According to rigid-ion Morse (force field), SnGeO4 [Cmmm, No. 65] ((001) plane strained biaxially by +2%) has an E_strained − E_unstrained of 11.98 meV atom⁻¹ and a mean in-plane stress σ_∥ (positive = tensile) of 8.716 GPa.

At the PET-OMAD-S (machine-learned potential) level, Hf3C2N [C2/m, No. 12] (biaxially strained by +2.25% in the (010) plane, cell otherwise fixed) shows an E_strained − E_unstrained of 21.17 meV atom⁻¹ and a mean in-plane stress σ_∥ (positive = tensile) of 12.10 GPa.

At the PET-OMAD-S (machine-learned potential) level, a sheet of molybdenum(IV) sulfide (biaxial strain ε_∥ = -1.6%) shows an E_strained − E_unstrained of 7.429 meV atom⁻¹ and a mean normal membrane stress (tension positive) of -2.711 N/m.

At the SevenNet-0 (machine-learned potential) level, Si2GeO6 [C222, No. 21] ((100) plane strained biaxially by -1%) shows an E_strained − E_unstrained of 1.557 meV atom⁻¹ and a mean in-plane stress σ_∥ (positive = tensile) of -1.674 GPa.